| compound | system | functional | remark | relative lowering of the 300 K lattice thermal conductivity [%] | defect-induced thermal resistivity at 300 K [m K/kW] |
|---|---|---|---|---|---|
| 4H-SiC | Cd<sub>Si</sub> defect, 4H polytype, hexagonal (h) Si site, charge -2, no free-carrier scattering, 1e20 defects/cm³, averaged over directions | r2SCAN + T-matrix and Boltzmann transport | this method missed its lab check on dopants that give free carriers; the defect's scattering is probably a little low | 62 | 3.8 |